DFT results

crystal, symmetry, system, functional, result
LiSeS7, Cm, -, rVV10, DOS within ~0.4 eV of EF 0.269 states/eV per atom; maximum phonon frequency at Γ (simulation cell) 651.8 cm⁻¹; ΔE_mix vs. C2/m LiSe₈ and C2/m LiS₈ -1.561 meV/atom
RhScBr₆, "C2, monoclinic", on the lattice of RhAlBr6, rVV10, lowest ω_opt(Γ) (< 0 if imaginary) 64.84 cm⁻¹